Simulation summary

* SnGeTiO6 (P312): GGA-PBEsol (remark: doubtful) electron effective mass 0.33 m_e
* trigonal MgP2O6 (magnesium metaphosphate) (P-31m): GGA-PBEsol electron effective mass 0.45 m_e
* tetragonal Cs4TlCl5 (I4): GGA-PBEsol (remark: doubtful) electron effective mass 0.85 m_e
* hexagonal AgF2H (P63/mmc): GGA-PBEsol electron effective mass 0.55 m_e
* monoclinic Cd2Zn3SSe4 (Cm): GGA-PBEsol electron effective mass 0.09 m_e
* monoclinic CaSbO2Cl (P21/m): DFT-LDA electron effective mass 0.80 m_e
* tetragonal Fr2K2OCl2 (I4/mmm): DFT-LDA electron effective mass 0.32 m_e
* cubic CsLi2Sb (Fm-3m): GGA-PBEsol electron effective mass 0.38 m_e
* monoclinic SrCd5Se6 (C2/m): MS-B86bl electron effective mass 0.10 m_e
* cubic ZrIrBi (F-43m): r2SCAN meta-GGA electron effective mass 0.08 m_e
* rhombohedral ZnAlAsS (R3m): r2SCAN meta-GGA electron effective mass 0.20 m_e
* rhombohedral Ba3Cd3SbAs2H3 (R3): r²SCAN+SOC electron effective mass 0.17 m_e
* trigonal Cd2SnSSe2 (P3m1): LAK electron effective mass 0.71 m_e
* cubic Ba2AlTaO6 (barium aluminum tantalate) (Fm-3m): r2SCAN meta-GGA electron effective mass 0.92 m_e
* trigonal CdZn5S5Se (P3m1): r2SCAN meta-GGA electron effective mass 0.18 m_e
* trigonal Zn3Cd3SeTe5 (P3m1): DFT-LDA (remark: doubtful: the gap is so narrow that the bands may be inverted) electron effective mass 0.07 m_e
* orthorhombic Zn4SeTe3 (Amm2): r2SCAN meta-GGA electron effective mass 0.13 m_e
* InGe2NbO8 (I-4m2): DFT-LDA electron effective mass 1.20 m_e
* cubic ScPdP (F-43m): GGA-PBEsol (remark: doubtful) electron effective mass 0.58 m_e
* monoclinic CaAg2SiSe2S2 (C2): r²SCAN+D3(BJ) electron effective mass 0.25 m_e
* tetragonal CuIn4AlSe8 (P-42m): GGA-PBEsol (remark: doubtful: the gap is so narrow that the bands may be inverted) electron effective mass 0.08 m_e
* GaAlPSb (Pmc21): TASK electron effective mass 0.23 m_e
* triclinic N4I3BrCl4 (P-1): rVV10 electron effective mass 1.51 m_e
* orthorhombic MgPbAsP (I212121): DFT-LDA electron effective mass 0.04 m_e
* cubic YRhTe (F-43m): GGA-PBEsol electron effective mass 0.13 m_e
* tetragonal Al3SbAs2 (I-4m2): DFT-LDA (remark: doubtful) electron effective mass 0.33 m_e
* LuInNb2O8 (Cm): r²SCAN+D3(BJ)-ATM electron effective mass 1.46 m_e
* orthorhombic Cs2PtCl2Br2 (Pmm2): GGA-PBEsol (remark: doubtful) electron effective mass 0.96 m_e
* triclinic TlHSnF6 (P1): GGA-PBEsol electron effective mass 0.78 m_e
* trigonal Ca3Zn3S4Te2 (P3m1): r2SCAN meta-GGA electron effective mass 0.24 m_e
* RbSnInCl6 (P312): GGA-PBEsol electron effective mass 1.13 m_e
* cubic Ca2AuP (Fm-3m): MS2 (remark: doubtful) electron effective mass 0.16 m_e